formula  symmetry  system  theory  remark  result
bare Mo(110)  -  reaction Ti(NMe2)4 → C8H23N4Ti* + H* (by C-H scission; Ti(NMe2)4 = tetrakis(dimethylamido)titanium), 1.12 nm² cell  RPBE//r2SCAN+rVV10  r2SCAN+rVV10 missed its lab check on barriers  activation barrier (from the adsorbed state) 0.45 eV; transition-state energy (relative to the separated reactants) 0.49 eV
a-InGaZnO₄ obtained at a quenching rate of 270 K ps⁻¹  -  O atom (bonded to 1 In, 1 Ga and 1 Zn; 3.74 Å from the defect) at an O vacancy (charge +2; the missing O was bonded to 2 In and 1 Zn; nearest metals Zn at 2.0 Å, In at 2.0 Å, In at 2.6 Å, Ga at 3.1 Å and Ga at 3.2 Å)  r2SCAN  such values missed their lab check; a learned potential made the glass  quadrupole coupling C_Q of ¹⁷O 4.74 MHz; field-gradient asymmetry η 0.41
AlCl₃ on the bare (111) surface of bixbyite Y₂O₃  -  adsorbed without dissociation, 0.52/nm²  ωB97M-V//r2SCAN+rVV10  not checked against measurements; counts from the monomer, though the vapour can be largely dimers; at best metastable, as a reacted form is lower in r2SCAN+rVV10  adsorption energy (negative if bound) -4.16 eV
pre-reaction complex of the gas-phase ligand exchange MoO₂I₂ + AlH₃ → MoH(O)₂I + AlH₂I  -  in the singlet electronic state  ωB97X-D3(BJ)  -  Mo-I distance (bond that the reaction breaks) 2.57 Å; Mo-I Mayer bond order (bond that the reaction breaks) 1.23; Al-H distance (bond that the reaction breaks) 1.68 Å; Al-H Mayer bond order (bond that the reaction breaks) 0.55; Mo-H distance (bond that the reaction forms) 2.08 Å; Mo-H Mayer bond order (bond that the reaction forms) 0.36
reaction [Cr(C₃H₄N₂)(H₂O)₅]³⁺ ⇌ [Cr(C₃H₄N₂)(OH)(H₂O)₄]²⁺ + H⁺ in aqueous solution  -  ligand, in any protonation state: imidazole  PBE0-D3(BJ)/SMD//B3LYP-D4 with no outer waters and a literature proton hydration energy  the same calculation in ωB97M-V/SMD missed its lab check; the method's mean absolute error on like measurements is 4.1 log units  pKa at 25 °C -1.8
amorphous SiO2 with 4.1 OH per nm²  -  Mo(CO)6 adsorbed on a full inhibitor layer of butyl(dimethylamino)dimethylsilane (bound by SiMe2(nBu)(NMe2) + H* → SiC6H15* + C2H7N; 2.1 per nm²), less one molecule per cell,, 1.45 nm² cell  rev-vdW-DF2//r2SCAN+rVV10  not checked against measurements; one patch of a glass that a learned potential made; the slab has a lower form  molecular adsorption energy (negative if bound) -0.47 eV
ordered In₀.₇₅Al₀.₂₅As  P4̄3m  Siᵢ, atomically ordered alloy  r2SCAN+rVV10  the guest may have taken a host atom's site  distance from the Si atom to its nearest neighbour, As (charge +4) 2.37 Å
Rh₃InPbS₂  R3̄m  geometry optimized at the r²SCAN level  r2SCAN  -  mean Fermi velocity 3.86 ×10⁵ m/s
SiHN(CH₃)₂_ad → SiN(CH₃)₂_ad + H_ad on δ-Ni₂Si (100) (Ni-terminated, axes b < a < c)  -  -  optB88-vdW//rev-vdW-DF2  not checked against measurements  reaction energy (each species adsorbed separately) 0.25 eV
Si₃H₈ on a ScSi(010) surface terminated by both Sc and Si atoms (indexed with c < a < b)  -  -  RPBE//rev-vdW-DF2  the same calculation in rev-vdW-DF2 missed its lab check; some starts fell apart, so it may be short-lived  adsorption energy (negative if bound) -0.95 eV; formation energy (against SiH4(g) and H2(g)) -0.75 eV
F-terminated amorphous Al₂O₃ (7.2 F nm⁻²)  -  surface Al atom (bonded to 2 F and O, and to 2 F of the adsorbate; level with the adsorbate-free surface's top heavy atom) beside reacted MoF6 (turned into F6MoO (with O from the slab, on Al)), surface concentration Γ = 0.90 nm⁻²  r2SCAN+rVV10  one small patch, and a learned potential made the glass; the surface is metastable, as it has a lower form; other products may be lower  shortest bond length Al-F 1.65 Å; longest bond length Al-F 1.87 Å; bond length Al-O 1.76 Å; shortest bond length Al-F (to the adsorbate) 1.80 Å; longest bond length Al-F (to the adsorbate) 1.93 Å
bare tungsten(110)  -  reaction [C5H14NSi]* + MoCp2H2 → H* + [C5H14NSi]MoH(C5H5)2* (MoCp2H2 = bis(cyclopentadienyl)dihydridomolybdenum) at a full inhibitor layer of (dimethylamino)trimethylsilane (bound by SiMe3(NMe2) → SiC5H14N* + ½ H2; 2.0 per nm²), lateral cell area 1.48 nm², under 10 Pa of gas  transition-state theory on rev-vdW-DF2//r2SCAN+rVV10  not checked against measurements; a structure isn't fully relaxed; from a constrained structure, not a true saddle; with estimated vibrations  log10 of the rate constant of the reaction from the adsorbed state in s⁻¹ (250 °C) -27.6
β-Si₃N₄(101̄0) surface with 4.5 NH₂ groups and 4.5 NH groups per nm²  -  etch step (*N)3Si(NH2) + HF(g) + HF(g) → (*N)2SiF(NH2) + *NH + HF(g) (HF breaking the Si-N back bond, with a second HF as the proton's relay), 1.32 nm² slab model  HSE06-D3(BJ)//r2SCAN+rVV10 with a ωB97M-V cluster correction  r2SCAN+rVV10 missed its lab check on barriers; a higher saddle may lie on the way; a lower path may exist; the saddle covers only a later part of the step; the saddle covers only part of the step  reverse barrier (from the adsorbed products) 1.55 eV
amorphous mixed oxide of indium, gallium and zinc in the atomic proportions 10:1:1  -  O atom (bonded to 4 In; 2.39 Å from the defect) at an O vacancy (charge +2; the missing O was bonded to 4 In; nearest metals In at 2.1 Å, In at 2.4 Å, In at 2.6 Å, In at 2.6 Å and Zn at 3.4 Å)  HSE06 on r2SCAN geometries  such values missed their lab check; a learned potential made the glass  quadrupole coupling C_Q of ¹⁷O 2.38 MHz
the reaction Al(CH3CH(CH2)CH3)F2* → AlF2* + CH3CH(CH2)CH3* on Al/Co-terminated CoAl(110)  -  -  RPBE//rev-vdW-DF2  an earlier saddle may be higher; no saddle was found on the path  energy of the proposed path's top above the adsorbed reactant 0.38 eV; energy of the proposed path's top relative to the gas-phase reactant -0.35 eV
gas-phase reaction WF6 + cyclo[NHSiH2NHSiH2] → W(NHSiH2NHSiH2F)F5  -  second reactant: a molecular model of a silazane ring of two Si; surface modeled: silicon nitride  PBE0-D3(BJ)//ωB97X-D3(BJ)  not checked against measurements; a structure keeps a stray imaginary mode  activation enthalpy at 298 K (from separated reactants, singlet path) -0.1 kJ/mol